Simulation summary

| Compound | Symmetry | System | Theory | Remark | Result | observed |
|---|---|---|---|---|---|---|
| Al8C2S7O | Cm | - | r2SCAN meta-GGA | doubtful: the cell and its end members may not have kept one structure | formation energy referenced to the Cmc21 phases of Al4CO4 and Al4CS4 79.95 meV atom⁻¹ | - |
| La3RuIn | - | slab cut parallel to the (10-10) plane, about 13 Å thick (on the ordered crystal's own axes), with Lu for the outermost La | BLYP | - | work function φ 2.20 eV | - |
| ordered Ga0.25Al0.75As0.75Sb0.25 | P3m1 | (11-20) slab, 4.1 Å film | HSE06 hybrid DFT | - | computed VBM–CBM gap 2.45 eV | - |
| Ti4Ru5Ge | P4/mmm | (101) slab, 6.0 Å film | r2SCAN meta-GGA | - | work function φ 3.69 eV | - |
| MnNi3Se4 | P-43m | arsenic at the selenium position (As_Se), 1 in 16 | HSE06 hybrid DFT | doubtful: the average over energy may be far from the value at the Fermi level itself, and can even change the other way | N(E) within ~0.4 eV of EF 0.354 states/eV per atom | - |
| Sc6SiSe3S2 | C2/m | (010) slab, 16.8 Å film | r2SCAN meta-GGA | - | average distance from each atom to its closest neighbor 2.618 Å; extent of the slab's atomic coordinates along the surface normal 15.47 Å; min. internuclear distance 2.503 Å | - |
| Au5Cu4Ga2 | C2/m | (100) slab, 8.5 Å film | r2SCAN+D4+SOC | - | work function φ 4.64 eV | - |
| K2LiGaAs2 | Cmce | - | DFT (PBEsol) | - | computed VBM–CBM gap 0.86 eV | - |
| AgCd2InSe4 | I-42m | Pb substituting for In, 1 in 4 | DFT (PBEsol) | - | computed energy separation between the highest filled and lowest empty states 0.000 eV | - |
| titanium dioxide (TiO2) | P6222 | - | DFT (PBEsol) | - | formation energy -3.04 eV atom⁻¹ | TiO2 (phase not stated): formation enthalpy = -3.262 eV/atom (298 K) |
| CaCo2Ga3 | Cmcm | Cd substituting for Ga (9-fold site), 1 in 12 | vdW-DF-cx | doubtful: it includes the strain energy of another functional's geometry | substitutional energy 1.43 eV | - |
| ordered Mg0.4Cd0.6Se0.6Te0.4 | R3m | (11-20) slab, 4.4 Å film | HISS | - | computed VBM–CBM gap 3.41 eV | - |
| MgNiSi | P4/nmm | - | MS-B86bl | - | N(E) within ~0.4 eV of EF 0.505 states/eV per atom | - |
| Ti4NiBi2 | I4/mcm | (100) slab, 10.5 Å film | DFT (PBEsol) | - | N(E) within ~0.2 eV of EF 1.176 states/eV per atom | - |
| Y2Ir3Ga | P63/mmc | (10-10) surface, 14.2 Å film | r2SCAN+SOC | - | work function φ 3.50 eV | - |
| AgNi2GaF8 | Cmmm | (100) slab, 10.0 Å film | DFT (PBEsol) | - | magnetic moment 0.33 μ_B/atom | - |